Formula  Symmetry  Case  Theory  Remark  Result
CsRbHOCl  P1, no. 1  +0.75% isotropic strain within the (001) plane  HSE06  doubtful: the cell may not be fully relaxed; without LO-TO splitting  highest optical phonon frequency at Γ 3859 1/cm
SrPbSe2  R-3m, no. 166  -  PBEsol  -  hole eff. mass (directional harmonic avg.) 0.319 m_e; Voigt–Reuss–Hill shear modulus 27.73 GPa; isotropic Young's modulus in the Voigt–Reuss–Hill (VRH) scheme 70.07 GPa; stiffness matrix element C11 83.02 GPa; stiffness matrix element C12 25.14 GPa